Computed values

When ordered Ba0.25Sr0.75 [P4/mmm, #123] is calculated with r2SCAN, the mean atoms-in-molecules (AIM) basin volume for Ba is 54.2 Å³ and the mean atoms-in-molecules (AIM) basin volume for Sr is 59.0 Å³. When RbSc(SeO3)2 [P63mc, #186] is calculated with r2SCAN, the mean atoms-in-molecules (AIM) basin volume for Rb is 25.5 Å³, the mean atoms-in-molecules (AIM) basin volume for Sc is 8.4 Å³, the mean atoms-in-molecules (AIM) basin volume for Se is 16.0 Å³ and the mean atoms-in-molecules (AIM) basin volume for O is 16.0 Å³.